crystal  space group  case  method  remark  result
Fe7CoB4  Amm2  neutral Co-on-Fe antisite defect (site 5 of 5), 36-atom cell  HSE  -  density of states within about 0.4 eV of the Fermi energy 0.306 states/eV per atom; spin polarization near the Fermi level -22.14 %; net spin magnetic moment per cell 58.58 μ_B; maximum local spin moment 3.034 μ_B
Ag3Cu4(100) slab  I4/mmm  4.2 Å film  r²SCAN  -  average distance from each atom to its closest neighbor 2.537 angstrom; distance between the top and bottom atomic planes of the slab 2.938 angstrom; shortest interatomic distance d_min 2.411 angstrom
K3Ta2FeO9  P-3m1  neutral Ta vacancy, 30-atom cell, from the pure elements  HSE  doubtful: it includes the strain energy of another functional's geometry  ΔEf 16.34 eV
LiCu2TaSe4  P-42m  W substituting for Ta, 1 in 4  r²SCAN  -  substitutional energy 2.48 eV
RuWO5  Pmma  P substituting for O (next to 2 Ru), 1 in 20  PBEsol+DMFT  -  highest long-lived on-site d-electron moment in the paramagnetic (PM) phase 0.276 μ_B; maximum equal-time d-shell moment 1.521 μ_B
VPt7Ge2  I4/mmm  -  r²SCAN+rVV10  -  density of states within about 0.4 eV of the Fermi energy 0.504 states/eV per atom; spin polarization near the Fermi level 29.30 %; maximum local spin moment 1.644 μ_B
Cu3AsS4  P-43m  -  r²SCAN  -  unit cell dimension a 5.260 angstrom
V3Au2  I4/mmm  -  PET-MAD-S 1.6 (machine-learned potential)  -  GH 54.21 GPa; Young's modulus (Voigt–Reuss–Hill average) 145.9 GPa; stiffness matrix element C11 221.9 GPa; stiffness matrix element C12 123.8 GPa; stiffness matrix element C13 133.9 GPa; stiffness matrix element C33 193.2 GPa
Ge4Si  I41/amd  neutral Si vacancy, 50-atom cell  HSE  doubtful  net spin magnetic moment per cell 2 μ_B
Hf2CoSi2  C2/m  (010) surface, 7.7 Å film  HSE  -  density of states within about 0.2 eV of the Fermi energy 0.430 states/eV per atom
Pd8InGa2(001) slab  Immm  6.1 Å film  r²SCAN+SOC  doubtful: it includes the strain energy of another functional's geometry  surface formation energy 1.52 J m⁻²
Ba2MgAu3Zn4  P-4m2  Ag substituting for Mg, 1 in 4  r²SCAN  -  substitutional energy 0.00 eV